formula	symmetry	theory	result
Ga₁₆Pt₃Y₄	No. 123	DFT-r2SCAN	interband ε2 (0.5 eV) 45; interband ε2 (0.75 eV) 29; interband ε2 (1 eV) 38; interband ε2 (1.25 eV) 35; interband ε2 (1.5 eV) 36; interband ε2 (2 eV) 30
Ga₅In	No. 71	DFT-r2SCAN	interband ε2 (0.5 eV) 205; interband ε2 (0.75 eV) 120; interband ε2 (1 eV) 90; interband ε2 (1.25 eV) 61; interband ε2 (1.5 eV) 46; interband ε2 (2 eV) 29
Ca₆Pt₅	No. 71	DFT-r2SCAN	interband ε2 (3 eV) 5.1; interband ε2 (5 eV) 4.3
Al₂Mg₅	No. 12	DFT-r2SCAN	interband ε2 (3 eV) 4.2; interband ε2 (5 eV) 0.86
AlPd₆Zn	No. 65	DFT-r2SCAN	interband ε2 (0.5 eV) 71; interband ε2 (0.75 eV) 69; interband ε2 (1 eV) 55; interband ε2 (1.25 eV) 30; interband ε2 (1.5 eV) 21; interband ε2 (2 eV) 20
TiCu9	C2/m	DFT-r2SCAN	interband ε2 (3 eV) 11; interband ε2 (5 eV) 5.9
Ta5Mo4	P-3m1	DFT-r2SCAN	interband ε2 (0.5 eV) 88; interband ε2 (0.75 eV) 39; interband ε2 (1 eV) 26; interband ε2 (1.25 eV) 25; interband ε2 (1.5 eV) 23; interband ε2 (2 eV) 22
BiMg₁₄Ni	No. 187	DFT-r2SCAN	interband ε2 (3 eV) 6.2; interband ε2 (5 eV) 1.3
Cu₄Zn₅	No. 139	DFT-r2SCAN	interband ε2 (3 eV) 11; interband ε2 (5 eV) 5.4
Al₇In₆	No. 166	DFT-r2SCAN	interband ε2 (3 eV) 3.6; interband ε2 (5 eV) 0.74
AlZn₁₁Zr	No. 12	DFT-r2SCAN	interband ε2 (3 eV) 30; interband ε2 (5 eV) 5.2
AsOTiY	No. 129	DFT-r2SCAN	interband ε2 (3 eV) 7.1; interband ε2 (5 eV) 8.6
ordered Zr₀.₈Ti₀.₂N	No. 87	DFT-r2SCAN	interband ε2 (0.5 eV) 29; interband ε2 (0.75 eV) 11; interband ε2 (1 eV) 6.0; interband ε2 (1.25 eV) 3.4; interband ε2 (1.5 eV) 2.8; interband ε2 (2 eV) 1.9
Zr2Zn3Al3	Pmmm	DFT-r2SCAN	interband ε2 (0.5 eV) 13; interband ε2 (0.75 eV) 11; interband ε2 (1 eV) 12; interband ε2 (1.25 eV) 14; interband ε2 (1.5 eV) 15; interband ε2 (2 eV) 18
CaGeSi	No. 10	DFT-r2SCAN	interband ε2 (3 eV) 21; interband ε2 (5 eV) 11
Ir₂Si₂Zr	No. 129	DFT-r2SCAN	interband ε2 (0.5 eV) 50; interband ε2 (0.75 eV) 27; interband ε2 (1 eV) 17; interband ε2 (1.25 eV) 19; interband ε2 (1.5 eV) 19; interband ε2 (2 eV) 14